orthorhombic InZnBa3 [Cmcm]; r2SCAN+rVV10; hyperbolic spectral bandwidth Δ(ħω) 0.00 eV; average interband ε₂ between 800 and 2500 nm 31
HfTaFe2 [P4/mmm]; r2SCAN; number of electrons in occupied 5d states per Hf atom 3.2; hafnium 5d band centre (filled states only, Fermi level at zero) -2.68 eV; number of electrons in occupied 5d states per Ta atom 4.0; tantalum 5d band centre (filled states only, Fermi level at zero) -2.69 eV; number of electrons in occupied 3d states per Fe atom 6.9; iron 3d band centre (filled states only, Fermi level at zero) -2.01 eV
monoclinic MoNpCa2O6 [P21/c]; r2SCAN+U; heat of formation -3.0 eV/atom
C2H6MnO6S [Fddd]; r2SCAN+U+rVV10; energy above hull (E_hull) 138 meV per atom; density ρ 2.46 g/cm^3